Calculated properties

| crystal | symmetry | case | theory | result |
|---|---|---|---|---|
| Cs2FI | P4/mbm | - | WC | electron band mass 0.38 m_e |
| GaN | - | slab model of the (10-10) surface, ~8 Å thick, outermost Ga replaced by In | GGA-PBEsol | conduction band minimum below the vacuum level 4.52 eV |
| In2Ga2P3As | Amm2 | - | GGA-PBE | reciprocal of the direction-averaged inverse hole effective mass 0.092 m_e |
| MoNi | P4/nmm | (100) surface, 11.0 Å film | GGA-PBEsol | work function φ 4.17 eV |